DFT results

IrSeBr in P3m1 by r2SCAN+rVV10 → Ir–Se nearest-neighbor distance 2.43 angstrom, Ir–Br nearest-neighbor distance 2.63 angstrom
orthorhombic Ag5Pd6Te in Immm by r²SCAN → Pd–Te nearest-neighbor distance 2.65 angstrom, Pd–Ag nearest-neighbor distance 2.71 angstrom
triclinic C11H11NO3S2 in P-1 by r2SCAN+rVV10 → C–H nearest-neighbor distance 1.08 angstrom, O–N nearest-neighbor distance 1.23 angstrom, C–O nearest-neighbor distance 1.25 angstrom, shortest C–C distance 1.38 angstrom, C–S nearest-neighbor distance 1.73 angstrom
La2Pa2O7 in Fd-3m by r²SCAN → Pa–O nearest-neighbor distance 2.26 angstrom, La–O nearest-neighbor distance 2.41 angstrom